PtAg3 in Pm-3m, No. 221, rhenium-on-silver substitution (ReAg), substituted fraction x = 1/24 by DFT (r2SCAN) -> mean density of states in a window of roughly ±0.4 eV centred on E_F 0.365 states/eV per atom